Computed values

A surface Hf atom (bonded to 6 O, and to Cl of the adsorbate; 1.9 Å below the adsorbate-free surface's top heavy atom; one of 2 alike) beside intact adsorbed SnCl4 on hydroxylated monoclinic HfO2(-111), with 2.3 terminal OH and 2.3 bridging OH per nm² (coverage 0.76 per nm²) was studied in PBEsol ΔSCF on r²SCAN+rVV10 geometries (remark: its lab check passed, but had no case like this; its calibration, in a metal, may not carry over; a bond of the surface opens; less sure for a transition metal in a compound), where its Hf 4f7/2 core ionization energy (relative to the vacuum level of the surface with no adsorbate, calibrated using one experimental peak) equals 20.96 eV.

An H atom (of a hydroxyl; nearest O at 1.013 and 1.57 Å; its O has Ga at 1.83 Å (which has 4 O), Ga at 1.92 Å (5 O)) at interstitial H (charge +1; as a hydroxyl; nearest metals Zn at 2.5 Å, Ga at 2.5 Å, Ga at 2.5 Å, Ga at 2.6 Å and Zn at 2.8 Å) in amorphous ternary oxide containing gallium and zinc in a mole ratio of 1 to 1 was studied in HSE06 on r²SCAN geometries (remark: such values missed their lab check, which had only other elements; a learned potential made the glass; includes a lasting rearrangement of the glass), where its NQCC C_Q for ²H equals 0.161 MHz and its asymmetry parameter of the nuclear quadrupole interaction equals 0.16.